DFT results

Within DD-RSH-CAM, the Sr_Bi defect in SrBi6O20P4 (P-1) (Wyckoff position 2i (0.44, 0.79, 0.08)) is found to have a trap level Et − Ev (0/−) of 1.35 eV and a trap depth Ec − Et (0/−) of 4.69 eV. A neutral Mn vacancy in orthorhombic MnCoSi (Pnma) (Mn-rich) was studied in r²SCAN (remark: ends as Co on Mn's site beside a vacancy of Co), where its defect formation energy equals 2.17 eV. La2CoSi (Amm2) was studied in r2SCAN + spin-orbit coupling, where its MCA constant equals 0.33 MJ/m³ and its magnetic anisotropy energy (MAE) equals 0.21 meV per magnetic atom. the NiAl(110)/rock salt-type NbC(110) interface was studied in r2SCAN+rVV10, where its Young contact angle θY equals 28 deg. aluminate sodalite Al6Cd4O12S (at a temperature of 600 K) was studied in r²SCAN, where its phonon thermal conductivity (κph) equals 4.3 W/m·K, its isotopically pure lattice thermal conductivity equals 4.3 W/m·K, its lattice thermal conductivity at a grain size of 100 nm equals 2.6 W/m·K, its lattice thermal diffusivity (D_lat) equals 1.7 mm²/s and its heat-capacity-weighted anharmonic linewidth (% of frequency) equals 2.7. Ag2SrSiS4 (I222) was studied in r²SCAN, where its one-dimensional r.m.s. amplitude of vibration of silver atoms at 0 K equals 0.054 Å, its one-dimensional r.m.s. amplitude of vibration of strontium atoms at 0 K equals 0.050 Å, its one-dimensional r.m.s. amplitude of vibration of silicon atoms at 0 K equals 0.049 Å and its one-dimensional r.m.s. amplitude of vibration of sulfur atoms at 0 K equals 0.055 Å. Within r²SCAN, IrFe15 (Pm-3m) is found to have a lowest plasmon energy of 16.06 eV. Al2Rh4MnMg (P4/mmm) was studied in r2SCAN + spin-orbit coupling, where its Mn orbital moment for magnetization along the b axis equals 0.022 μ_B and its μ_orb of Mn (spins ∥ c) equals 0.021 μ_B. Zn4CdSe5 (I-4m2) was studied in r²SCAN, where its Cd c-axis RMS displacement at 298 K equals 0.127 Å, its 298 K rms displacement ⟨u_⊥c²⟩^(1/2) of cadmium atoms equals 0.134 Å, its Zn c-axis RMS displacement at 298 K equals 0.121 Å, its 298 K rms displacement ⟨u_⊥c²⟩^(1/2) of zinc atoms equals 0.116 Å, its Se c-axis RMS displacement at 298 K equals 0.106 Å and its 298 K rms displacement ⟨u_⊥c²⟩^(1/2) of selenium atoms equals 0.103 Å. amorphous Sb20Te13Se67 (at.%) was studied in r²SCAN, where its dielectric constant κ (static) equals 19.059. Pu2N2F7 (Cmmm) was studied in r2SCAN+rVV10, where its volume equals 17.6 Å³/atom. Within r2SCAN+rVV10 with HSE06 band edges, the Mn_In defect in InCd2AgS4 (I-42m) (under the most favorable growth conditions for the defect) is found to have a defect formation energy at the valence band maximum (q = +2) of 0.50 eV, a defect formation energy at the valence band maximum (q = +1) of 0.36 eV and a defect formation energy at the valence band maximum (q = 0) of 0.71 eV.